DFT results

Formula	Space group	System	Theory	Volume [Å^3/atom]
TaRuCoGa	#216	-2% biaxial strain in the (111) plane	r2SCAN	13.6